Calculated properties

Formula, Symmetry, System, Functional, Calculated band gap [eV]
BeZnSe2, "P-4m2, #115", uniaxial [001] strain of +1%, PBEsol+D3, 2.24
Rb2AgAlBr6, "Fm-3m, #225", -, HISS, 3.02
Al4NP2As, "R3m, #160", at the lattice parameters of Ga4NP2As, MGGAC, 0.79
Zr7Cr, "Cmmm, #65", at the lattice parameters of Ta7Cr, HSE06, 0.00